First-principles data

* rock salt vanadium monohydride: r2SCAN meta-GGA maximum atomic magnetic moment μ_max 0.10 μ_B, μ_0M 0.10 T, absolute value of the spin polarization at E_F 8 %
* MnFe₆In₃GaGeO₁₈ (Pnn2, #34): r2SCAN+U (remark: the magnetic order is undecided) maximum atomic magnetic moment μ_max 4.21 μ_B, μ_0M 0.17 T, energy by which FM order is favored over the best competing order -205 meV per magnetic atom
* Re₅Os₄B (rhenium osmium boride) (P6̄m2, #187): r2SCAN meta-GGA bulk elastic modulus 406 GPa
* KCo₃Ru₄O₁₂ (potassium cobalt ruthenium oxide) (P1̄, #2): r2SCAN meta-GGA formation energy per atom -1.2 eV atom⁻¹
* calcium zirconium selenide (C2/m, #12): r2SCAN meta-GGA D_calc 4.27 g cm⁻³, energy above the lowest-energy combination of other phases 29 meV per atom, cohesive energy 4.92 eV atom⁻¹
* SnGe₅Si (R3̄m, #166): r2SCAN meta-GGA magnetization M 0.0 μ_B/atom
* CrO(PO₄) (Pnma, #62): r2SCAN+U magnetization M 0.0 μ_B/atom
* Cu8Fe4Sc4Ti2O21 (P1): r2SCAN+U formation energy per atom -2.1 eV atom⁻¹
* MnNb4Te4 (P4/m): r2SCAN meta-GGA average volume per atom 31 Å³/atom
* AuGeP (P2₁/c, #14): r2SCAN+rVV10 average volume per atom 20 Å³/atom
* HgReCl₆ (mercury rhenium chloride) (P3̄1c, #163), (101̄3) face: r2SCAN+rVV10 surface energy σ 0.3 J/m^2
* YAgTa₂Te₆ (yttrium silver tantalum telluride) (P1̄, #2): r2SCAN+rVV10 average volume per atom 29 Å³/atom
* Li₁₃Ti₁₅C₁₃₅ (lithium titanium carbide) (Cmmm, #65): r2SCAN meta-GGA D_calc 2.63 g cm⁻³, energy above the lowest-energy combination of other phases 37 meV per atom, cohesive energy 7.02 eV atom⁻¹, density of states at the Fermi energy 0.14 per eV per atom
* YTh₃Cr₈Al₆C₆ (Cm, #8): r2SCAN meta-GGA bulk elastic modulus 122 GPa
* MgVMo3N6 (P-6c2), (11-22) surface: r2SCAN meta-GGA surface energy σ 2.3 J/m^2
* YFe₂Al₂C (yttrium iron aluminum carbide) (P4/mmm, #123), (001) face, no spin: DFT (PBEsol) E_vac − E_F 3.2 eV
* FePo₂ (P3̄m1, #164): r2SCAN+rVV10 maximum atomic magnetic moment μ_max 2.85 μ_B, μ_0M 0.00 T, absolute value of the spin polarization at E_F 0.00 %, energy by which FM order is favored over the best competing order -55 meV per magnetic atom
* ZrNH (F-43m): r2SCAN meta-GGA magnetization M 0.0 μ_B/atom
* Co₃WN₅ (cobalt tungsten nitride) (P6₃mc, #186): r2SCAN meta-GGA formation energy per atom -0.1 eV atom⁻¹
* FeReF₇ (iron rhenium fluoride) (P1, #1): r2SCAN+U+rVV10 (remark: the magnetic order is undecided) magnetization M 0.2 μ_B/atom
* Sr₄HfTiO₈ (strontium hafnium titanium oxide) (Pbam, #55): r2SCAN meta-GGA bulk elastic modulus 123 GPa
* Cu2RuO6 (Pbcn): r2SCAN meta-GGA maximum atomic magnetic moment μ_max 0.81 μ_B, μ_0M 0.00 T, absolute value of the spin polarization at E_F 0.00 %
* Si₃As₄ (P4̄3m, #215): HSE06 hybrid DFT calculated VBM–CBM gap 0.9 eV
* CrHfNSe2 (P-3m1): r2SCAN+rVV10 (remark: the magnetic order is undecided) magnetization M 0.6 μ_B/atom